{"compound": "Zn5Al2S8", "space_group": "I-4m2", "method": "DFT (LDA)", "remark": "doubtful: it includes the strain energy of another functional's geometry", "formation energy [eV per atom]": -1.02}
{"compound": "ScZr2HgN", "space_group": "P4/mmm", "method": "SG4", "formation energy [eV per atom]": -1.05}
{"compound": "Zr3AuZn2", "space_group": "P4mm", "method": "hybrid DFT (HSE06)", "remark": "doubtful: it includes the strain energy of another functional's geometry", "formation energy [eV per atom]": -0.31}
{"compound": "Zr4PdAu", "space_group": "P4/mmm", "method": "DFT-PBEsol", "formation energy [eV per atom]": -0.47}